DFT results

With DFT-PBEsol, we obtain for NbMoN2 (space group Pmma) a DOS near E_F (about ±0.4 eV) of 0.417 states/eV per atom. Calculations on K_{Ba} (5-fold site) in Ba5Al6 (space group No. 187) (1 in 15) with HSE03 yield a DOS near E_F (about ±0.4 eV) of 0.575 states/eV per atom.